Simulation summary

ScSbS₃ [Pnma, No. 62] was studied in evGW0 from r2SCAN, where its smallest direct gap from eigenvalue self-consistent GW0 equals 2.63 eV.
Within evGW0 from r2SCAN, AlVO₄ (aluminium orthovanadate) [P3₁21, No. 152] is found to have a smallest direct gap from eigenvalue self-consistent GW0 of 7.23 eV.
BaZnO₂ (barium zinc oxide) [P3₁21, No. 152] was studied in evGW0 from r2SCAN, where its smallest direct gap from eigenvalue self-consistent GW0 equals 4.70 eV.
Ga₈SbBr₈Cl₇ [P2, No. 3] was studied in evGW0 from r2SCAN, where its smallest direct gap from eigenvalue self-consistent GW0 equals 2.66 eV.